Computed values

Formula; Symmetry; Case; Functional; Remark; Result
C; Fd-3m; C vacancy at the Lomer edge dislocation, Burgers vector 1/2⟨110⟩, line along ⟨110⟩, glide plane (001), core structure: 5/7 ring, one defect per 10.1 Å of line; dielectric-dependent r2SCAN hybrid on r2SCAN geometries; "the same calculation in r2SCAN missed its lab check in Si; the crystal between the cell's cores is strongly sheared"; binding energy to the dislocation (positive if they attract, charge -1) 2.47 eV
silicon carbide (SiC); F-43m; germanium on the silicon sublattice at the Si-core 90° Shockley partial dislocation, Burgers vector 1/6⟨112⟩, line along ⟨110⟩, glide plane (111), core structure: glide set, with the double-period reconstruction, one defect per 12.3 Å of line; dielectric-dependent r2SCAN hybrid on r2SCAN geometries; the same calculation in r2SCAN missed its lab check in Si; binding energy to the dislocation (positive if they attract, charge 0) 0.29 eV
gallium antimonide (GaSb); F-43m; interstitial fluorine at the 30° Shockley partial with an antimony core, Burgers vector 1/6⟨112⟩, line along ⟨110⟩, glide plane (111), core structure: glide set, with its core atoms paired along the line, one defect per 17.3 Å of line; HSE06 on r2SCAN geometries; "the same calculation in r2SCAN missed its lab check in Si; includes the potential of a charged line, which depends on the cell; an electronic state is unsure"; binding energy to the dislocation (positive if they attract, charge -1) 0.84 eV
silver (Ag); Fm-3m; Sb_Ag at the 1/2⟨110⟩ edge dislocation, Burgers vector b = 1/2⟨110⟩, ξ = ⟨112⟩, glide on (111), linear defect density of 1 per 9.9 Å; RPBE on PBEsol geometries; the same calculation in r2SCAN missed its lab check; binding energy to the dislocation (positive if they attract) 0.17 eV
silicon (Si); Fd-3m; Re_Si at the 60° perfect dislocation, Burgers vector 1/2⟨110⟩, line along ⟨110⟩, glide plane (111), core structure: glide set, with a 5/7 ring and its core atoms paired along the line, one defect per 15.4 Å of line; r2SCAN meta-GGA; "this method missed its lab check; the clean dislocation would itself be charged"; binding energy to the dislocation (positive if they attract, charge -1) 0.91 eV
indium phosphide (InP); F-43m; iron on the indium sublattice at the In-core 30° Shockley partial dislocation, Burgers vector 1/6⟨112⟩, line along ⟨110⟩, glide plane (111), core structure: glide set, with its core atoms paired along the line, one defect per 16.7 Å of line; r2SCAN meta-GGA; "this method missed its lab check in Si; includes the potential of a charged line, which depends on the cell"; "binding energy to the dislocation (positive if they attract, Fermi level 65% of the way up the gap, charge +1 at the core and -1 in the bulk) 0.58 eV; binding energy to the dislocation (positive if they attract, charge -1) -0.03 eV"
AlSb; F-43m; Au on Al's site at the Al core of the 30° Shockley partial, Burgers vector 1/6⟨112⟩, line along ⟨110⟩, glide plane (111), core structure: glide set, with its core atoms paired along the line, one defect per 17.5 Å of line; dielectric-dependent r2SCAN hybrid on r2SCAN geometries; the same calculation in r2SCAN missed its lab check in Si; binding energy to the dislocation (positive if they attract, Fermi level at mid-gap, charge 0 at the core and -2 in the bulk) 0.85 eV
tantalum (Ta); Im-3m; Sb_Ta at the 1/2⟨111⟩ screw dislocation, slip vector 1/2⟨111⟩, line sense along ⟨111⟩, one defect per 8.5 Å of dislocation length; DFT (PBEsol); the same calculation in r2SCAN missed its lab check; binding energy to the dislocation (positive if they attract) 0.22 eV
platinum (Pt); Fm-3m; interstitial O at the dislocation whose line lies at 60° to its 1/2⟨110⟩ Burgers vector, Burgers vector b = 1/2⟨110⟩, ξ = ⟨110⟩, glide on (111), linear defect density of 1 per 8.3 Å; DFT (PBEsol); the same calculation in r2SCAN missed its lab check in other metals; binding energy to the dislocation (positive if they attract) 1.24 eV
boron arsenide (BAs); F-43m; interstitial lithium at the 90° Shockley partial with an boron core, Burgers vector 1/6⟨112⟩, line along ⟨110⟩, glide plane (111), core structure: glide set, with the double-period reconstruction, one defect per 13.5 Å of line; HSE06 on r2SCAN geometries; "the same calculation in r2SCAN missed its lab check in Si; includes the potential of a charged line, which depends on the cell"; "binding energy to the dislocation (positive if they attract, Fermi level 0.13 eV above the valence band) 1.03 eV; binding energy to the dislocation (positive if they attract, Fermi level 0.98 eV above the valence band) 1.03 eV"
cadmium telluride (CdTe); F-43m; Na on Cd's site at the Cd core of the Frank partial of interstitial type, partial with b = 1/3⟨111⟩ bounding a (111) stacking fault, ξ ∥ ⟨110⟩, lowest-energy core of those found, 1 defect per 18.5 Å of line length; dielectric-dependent r2SCAN hybrid on r2SCAN geometries; "the same calculation in r2SCAN missed its lab check in Si; the core shifts or is rebuilt, so it depends on the defects' spacing; includes the potential of a charged line, which depends on the cell"; binding energy to the dislocation (positive if they attract, Fermi level 65% of the way up the gap, charge +1 at the core and -1 in the bulk) 1.04 eV
Ni; Fm-3m; W on Ni's site at the 1/2⟨110⟩ edge dislocation, Burgers vector 1/2⟨110⟩, line along ⟨112⟩, glide plane (111), one defect per 8.7 Å of line; RPBE; the same calculation in r2SCAN missed its lab check; binding energy to the dislocation (positive if they attract) 0.28 eV
boron phosphide (BP); F-43m; germanium on the phosphorus sublattice at the P-core 30° Shockley partial dislocation, Burgers vector 1/6⟨112⟩, line along ⟨110⟩, glide plane (111), core structure: glide set, with its core atoms paired along the line, one defect per 12.8 Å of line; HSE06 on r2SCAN geometries; "the same calculation in r2SCAN missed its lab check in Si; includes the potential of a charged line, which depends on the cell"; "binding energy to the dislocation (positive if they attract, Fermi level 0.16 eV above the valence band) 0.96 eV; binding energy to the dislocation (positive if they attract, Fermi level 1.68 eV above the valence band) 0.96 eV"
zinc oxide (ZnO); P63mc; substitutional N on the O site at a perfect basal ⟨a⟩ screw dislocation, Burgers vector 1/3⟨11-20⟩, line along ⟨11-20⟩, core structure: shuffle set, in the middle of a six-membered ring, one defect per 12.9 Å of line; r2SCAN meta-GGA; this method missed its lab check in Si; "binding energy to the dislocation (positive if they attract, charge 0) 0.46 eV; binding energy to the dislocation (positive if they attract, charge -1) 0.14 eV"
zinc telluride (ZnTe); F-43m; cadmium on the zinc sublattice at the Zn-core 30° Shockley partial dislocation, Burgers vector 1/6⟨112⟩, line along ⟨110⟩, glide plane (111), core structure: glide set, unreconstructed, one defect per 17.3 Å of line; dielectric-dependent r2SCAN hybrid on r2SCAN geometries; the same calculation in r2SCAN missed its lab check in Si; binding energy to the dislocation (positive if they attract, charge 0) 0.11 eV
GaAs; F-43m; Si on Ga's site at the As core of the Lomer edge dislocation, Burgers vector 1/2⟨110⟩, line along ⟨110⟩, glide plane (001), core structure: 5/7 ring, one defect per 16.0 Å of line; HSE06 on r2SCAN geometries; "the same calculation in r2SCAN missed its lab check in Si; includes the potential of a charged line, which depends on the cell; the crystal between the cell's cores is strongly sheared"; binding energy to the dislocation (positive if they attract, charge +1) 0.25 eV